{"formula": "Gd₀.₂₅Y₀.₇₅VO₄", "sg": "I4₁/amd, tetragonal", "case": "chemically disordered alloy", "xc": "r2SCAN", "alloy mixing energy E_mix [meV atom⁻¹]": 0.4, "mixing enthalpy interaction parameter [eV per shared site]": 0.014, "net spin magnetic moment per atom [μ_B/atom]": 0.00, "calculated density [g/cm³]": 4.56, "volume expansion relative to Vegard's rule [%]": 0.0}
{"formula": "AgMgGaSe₃", "sg": "Cm, monoclinic", "case": "silicon on the gallium site (Si_Ga), under the most favorable growth conditions for the defect", "xc": "r2SCAN+rVV10 with HSE06 band edges", "remark": "further charges may be stable", "midgap formation energy [eV]": 0.89}
{"formula": "WC-type TaN", "case": "diffusion of tantalum-site aluminum via tantalum vacancies", "xc": "r2SCAN", "remark": "1 of the search's elastic bands or relaxations gave no result, which could hide a lower path", "energy barrier for migration within the (0 0 1) plane [eV]": 3.51, "highest solute-jump saddle-point energy Esp [eV]": 1.23, "upper bound on the 3D migration barrier [eV]": 4.35}
{"formula": "Ag₁₀Si₄O₁₃", "sg": "P1̄, triclinic", "case": "silver-site vacancy (V_Ag), 2i position, fractional coordinates 0.21, 0.17, 0.56", "xc": "r2SCAN with HSE06 band edges", "remark": "further charges may be stable", "no. of unpaired electrons for defect charge 0": 1, "no. of unpaired electrons for defect charge -1": 0.00}
{"formula": "ordered Hg₀.₅Zn₀.₅Te", "sg": "Pmc2₁, orthorhombic", "case": "(010) slab, HgTe-terminated, with Zn beneath, from the bulk band edges", "xc": "r2SCAN+rVV10", "ionization potential (IP) [eV]": 5.11}
{"formula": "Sc₂O₂(SeO₃)", "sg": "P2₁/c, monoclinic", "case": "(211̄) slab, terminated by OSe (out of Sc₂OSe), with O, a half-occupied layer of O, a half-occupied layer of O, O, 2 O, O, 2 Sc (out of Sc₂OSe) and Sc₂OSe beneath, from the bulk band edges", "xc": "HSE06", "E_vac − E_CBM [eV]": 1.80}
{"formula": "Al₂Si₂O₇", "sg": "C2/c, monoclinic", "case": "chlorine on the oxygen site (Cl_O), 8f site at (0.21, 0.42, 0.11), most favorable growth conditions for the defect", "xc": "r2SCAN with HSE06 band edges", "formation energy at the VBM for charge state +1 [eV]": -2.59, "formation energy at the VBM for charge state 0 [eV]": 3.52, "formation energy at the VBM for charge state -1 [eV]": 8.47}
{"formula": "InIrO₄", "sg": "P2₁/c, monoclinic", "case": "(001) slab, O-terminated, with O and InIr beneath", "xc": "r2SCAN", "perpendicular relaxation of the outermost oxygen atoms away from the slab's central plane [Å]": -0.08}
{"formula": "Sr2TaN3", "sg": "C2/c", "case": "Sr on Ta's site, in the growth that favours it most", "xc": "r2SCAN with HSE06 band edges", "formation energy at the VBM for charge state +3 [eV]": 0.10, "formation energy at the VBM for charge state +2 [eV]": 1.15, "formation energy at the VBM for charge state 0 [eV]": 3.21, "formation energy at the VBM for charge state -2 [eV]": 7.90, "formation energy at the VBM for charge state -3 [eV]": 10.19}
{"formula": "Rh3Te4", "sg": "C2/m", "case": "(100) surface, ending in half a plane of Rh over Te", "xc": "r2SCAN", "surface energy σ [J m-2]": 0.64}
{"formula": "HfGe2O6", "sg": "C2/c", "xc": "r2SCAN", "E_hull [meV atom⁻¹]": 63, "cohesive energy (E_coh) [eV/atom]": 5.89, "calculated density [g/cm³]": 5.53, "formation energy per atom including spin-orbit coupling [eV/atom]": -2.427}
{"formula": "La3SbO7", "sg": "Cmcm", "case": "(001) surface, ending in La2O3 over 2 O, from the bulk band edges", "xc": "r2SCAN", "E_vac − E_CBM [eV]": 0.64}
{"formula": "PbUO₄", "sg": "Pbcm, orthorhombic", "xc": "r2SCAN with HSE06 band edges", "remark": "only lower bounds", "p-type limit of EF − EV [eV]": 0.80, "EC − EF at the n-type dopability limit [eV]": 0.50}
{"formula": "diamond cubic Si", "sg": "Fd3̄m, cubic", "case": "gallium–tin defect pair (Ga_Si–Sn_Si)", "xc": "HSE06", "total magnetic moment in charge state 0 [μ_B]": 1, "total magnetic moment in charge state -1 [μ_B]": 0}
{"formula": "alpha-quartz GeO2", "sg": "P3121", "case": "Y on Ge's site next to a vacancy of O", "xc": "r2SCAN", "remark": "the host may rearrange around Y_Ge–v_O(-1)", "transition level (+/−) above Ev [eV]": 2.74}
{"formula": "Sr₂Zn₂O₂SeS", "sg": "P3m1, trigonal", "case": "aluminum on the zinc site (Al_Zn), 1c (2/3, 1/3, 0.78), at the chemical potentials most favorable to the defect", "xc": "r2SCAN with HSE06 band edges", "midgap formation energy [eV]": 2.06}